Simulation summary

Compound; Method; Remark; Vacancy-mediated migration barrier of substitutional As on Rh sites, as an As–vacancy pair [eV]
diffusion of arsenic in bulk rhodium; DFT-PBEsol; the same calculation in r2SCAN missed its lab check; 1.47